First-principles data

trigonal Cl6KSnV [P312] by r²SCAN+U+rVV10 => net magnetic moment μ 0.22 μ_B/atom
Cr3C [Pnma] by r2SCAN meta-GGA => net magnetic moment μ 0.01 μ_B/atom
orthorhombic CaO3U [Pmma] by r²SCAN+U => net magnetic moment μ 0.00 μ_B/atom
orthorhombic F6In2O2 [Fmmm] by r²SCAN+rVV10 => net magnetic moment μ 0.10 μ_B/atom